DFT results

A (010)-oriented surface of zirconium bismuth telluride (Zr3Bi2Te) (Cmcm) was studied in r²SCAN, where its surface energy equals 0.62 J/m^2. Within r²SCAN, intermetallic LuPdGa (Pnma) is found to have a compression modulus of 112 GPa. intermetallic Hg2Tl7 (P-3m1) was studied in r2SCAN+rVV10, where its Wulff shape elongation equals 1, its Wulff shape flatness equals 1.04, its proportion of the equilibrium particle surface occupied by the dominant facet type equals 21 %, its area-weighted mean surface energy from the Wulff construction equals 0.496 J/m^2, its E_f of a 5 nm nanoparticle equals 0.104 eV/atom and its particle sphericity from the Wulff construction equals 0.97. La2Ir2Ga (C2/c) was studied in r²SCAN, where its magnetic moment per atom equals 0.00 μB per atom.